DFT results

electron-impact cracking of SnCl(NH₂) gas to Sn(NH₂)⁺ + Cl + 2e⁻ | r2SCAN-D4//ωB97X-D3(BJ) (remark: not checked against measurements) | thermochemical threshold Eth(0 K) 10.84 eV
H atom transfer from adsorbed N(CH₃)₂ to the Si-terminated Mo₃Si(110) surface, leaving CH₃NCH₂* | rev-vdW-DF2 (remark: not checked against measurements) | reaction energy at infinite separation of the adsorbed species 0.37 eV
clean tungsten (110) surface, ordered monolayer of the alcohol C12H26O (R-OH → RO* + ½ H2, R = dodecyl), coverage 3.54 molecules nm⁻², 1 per surface cell | rev-vdW-DF2 (remark: this kind of calculation missed its lab check; such tilts were far too large) | chain tilt angle from the surface normal 52 degrees
CH₃NC(CH₃)NCH₂* → CH₃NC(CH₃)NCH* + H* on Ru(0001) | harmonic transition-state theory on RPBE//rev-vdW-DF2 | log10(kf/s⁻¹) at 200 °C 8.9 | log10(kf/s⁻¹) at 300 °C 9.7 | log10(kf/s⁻¹) at 400 °C 10.2 | 300 °C reverse rate constant per site at unit coverages, log10(k/s⁻¹) 7.4 | log10 of the fraction of gas-phase collisions with the surface that lead to reaction at 300 °C 0.0
zincblende gallium arsenide (F4̄3m), K atom occupying a Ga lattice site (K_Ga), charge state -2, off-center K, free-carrier scattering neglected | PBEsol (partly with r2SCAN force constants) + T-matrix and Boltzmann transport (remark: the same calculation in r2SCAN missed its lab check on dopants that give free carriers; the defect's scattering is probably a little low; from a small supercell, whose images affect the defect strongly; rough, as an atom is too loosely held to be harmonic) | defect density required to reduce the lattice thermal conductivity by 10% at room temperature 2.1e+18 cm^-3 | defect density required to reduce the lattice thermal conductivity by 50% at room temperature 3.9e+19 cm^-3
a regular O atom near the interface of amorphous SiO2 on amorphous InGaZnO4 (model 2), 0.5 Å into the amorphous SiO2 from interface 2, total charge +1, reaction: O-H → H on another O, sought towards the channel's middle | hybrid DFT (HSE06) (remark: one path at one site in one model; the start is hardly a minimum; not checked against measurements) | forward reaction barrier 0.00 eV | energy change of the reaction (products minus reactants) -0.11 eV
m-phase ZrO₂ with P21/c symmetry, in-plane lattice fixed to the polar phase's (101) plane at +2% biaxial strain, most stable orientation of this phase | r2SCAN+rVV10 (remark: not checked against measurements) | tr(ε^S)/3 (static, relative) 20.4 | static permittivity normal to the film (at fixed strain, with its long axis at about 45° to the film's normal, its twofold axis in the film's plane and the normal within its obtuse angle) 22.4 | direction-averaged optical permittivity 5.04 | minimum principal value of the static relative permittivity tensor at fixed strain 18.4 | intermediate principal clamped static permittivity ε^S 20.0 | largest eigenvalue of the static dielectric tensor at fixed strain 22.9
gaseous WO(NMe2)2, name: bis(dimethylamido)oxotungsten | PBE0-D3(BJ)//ωB97X-D3(BJ) (remark: not checked against measurements) | VIE 6.27 eV | adiabatic IE 6.23 eV | adiabatic EA 0.29 eV | first VDE of the corresponding monoanion 0.93 eV
the reaction Ti(HBr)(NH2)Br* → Ti(NH2)Br* + HBr* on N/Ti-terminated TiN(100) | optB88-vdW//rev-vdW-DF2 (remark: the same calculation in rev-vdW-DF2 missed its lab check; freeing the products takes more than this barrier; a reactant or product has no intact minimum) | activation energy from the adsorbed reactant 0.11 eV
LiNbO3-type lithium tantalate, Sb atom occupying a Li lattice site (Sb_Li) | r2SCAN with HSE06 band edges (remark: such peaks were too low in GaN) | emission peak energy for radiative hole capture in charge state +2 1.62 eV
amorphous In-Ga-Zn-O (In:Ga:Zn = 1:2:1), Ga atom (with a share of the trapped electrons; neighbours O at 1.84, 1.92 and 1.94 Å; nearest metal Ga at 2.47 Å; 1.61 Å from the defect) at an O vacancy (charge 0; the missing O was bonded to 3 Ga; nearest metals Ga at 1.6 Å, Ga at 1.6 Å, Ga at 2.4 Å, Ga at 3.2 Å and Zn at 3.4 Å) | DFT (r2SCAN) (remark: not checked against measurements; a learned potential made the glass; with the core hole its sign may differ) | initial-state contribution to the Ga 1s binding energy shift from the average over Ga atoms in the defect-free film 0.08 eV | defect-induced initial-state shift in the Ga 1s binding energy of the same atom -0.18 eV
amorphous In-Ga-Zn-O (In:Ga:Zn = 1:3:2), O atom (neighbours Ga at 1.82 Å (which has 4 O), Zn at 1.96 Å (5 O), Ga at 2.01 Å (5 O), Zn at 2.28 Å (4 O); 3.37 Å from the defect) at interstitial H (charge -1; as H on metal; nearest metals In at 1.8 Å, Zn at 2.2 Å, Zn at 2.9 Å, Zn at 2.9 Å and Ga at 3.1 Å) | LAK on r2SCAN geometries (remark: such values missed their lab check; a learned potential made the glass; usually not the lowest form at this charge; includes a lasting rearrangement of the glass) | NQCC C_Q for ¹⁷O 3.78 MHz | asymmetry ηQ of the quadrupole coupling tensor 0.63
solid Sn(C9H18NO)(hmds) (C9H18NO has SMILES CC(C)(C)N=C([O-])C(C)(C)C), molecular crystal, space group P21/c, 4 formula units per primitive cell | r2SCAN+rVV10//rev-vdW-DF2 (remark: the same calculation in rev-vdW-DF2 missed its lab check on differences between like compounds) | sublimation energy excluding zero-point and thermal contributions 122.4 kJ mol⁻¹ | sublimation enthalpy at 298 K from the static energy with a −2RT correction 117.5 kJ mol⁻¹
amorphous In-Ga-Zn-O (In:Ga:Zn = 5:1:3), O atom (neighbours In at 2.12 Å (which has 5 O), In at 2.13 Å (5 O), In at 2.28 Å (5 O), In at 2.45 Å (5 O); 2.85 Å from the defect) at an O vacancy (charge +1; the missing O was bonded to 2 In, 1 Ga and 1 Zn; nearest metals In at 2.1 Å, Zn at 2.3 Å, In at 2.6 Å, In at 3.2 Å and Ga at 3.2 Å) | LAK on r2SCAN geometries (remark: a learned potential made the glass; it may ionize in a larger cell; this form is never the stable one in HSE06) | s-orbital spin population in the atom's PAW sphere 0.007 electrons | p-projected spin density integrated over the atomic PAW sphere 0.038 electrons
amorphous Si3N4 with 4.3 NH2 and 4.3 NH per nm², bis(ethylbenzene)molybdenum adsorbed on a full inhibitor layer of acetic acid (bound by AcOH + NH2* → C2H3O2* + NH3; 4.3 per nm²), less one molecule per cell,, 1.16 nm² cell | rev-vdW-DF2//r2SCAN+rVV10 (remark: not checked against measurements; one patch of a glass that a learned potential made; the slab has a lower form) | molecular adsorption energy (negative if bound) -0.90 eV
titanium disilicide (Fddd), Ni atom occupying a Ti lattice site (Ni_Ti) | RPBE on r2SCAN geometries (remark: not checked against measurements) | solution energy of Ni relative to bulk Ni and bulk Ti 1.97 eV